First-principles data

Task: estimate the r²SCAN result for GaRu3 (No. 225) (constrained to the Fe3Ga lattice) (remark: without LO-TO splitting).
Answer: top zone-centre optical mode 285 1/cm

Experimentally, PbCl2 (orthorhombic, Pnma) has a band gap of 4.86 eV (5 K, from n=1 and n=2 excitons, assumed hydrogenic, exciton series).
Task: estimate the LDA result for lead(II) chloride (No. 225).
Answer: computed band gap 3.13 eV

Q: What does PBEsol+DMFT give for NbWCSi (No. 25)?
A: The largest persistent d-electron local moment in the paramagnet is 0.055 μB, the highest instantaneous on-site magnetic moment of the d electrons is 1.683 μB and the effective mass enhancement is 1.033.

Task: estimate the PET-MAD-S 1.6 (machine-learned potential) result for Al5Pt4Rh (No. 83).
Answer: lowest zone-centre optic mode frequency (negative when imaginary) 34.01 1/cm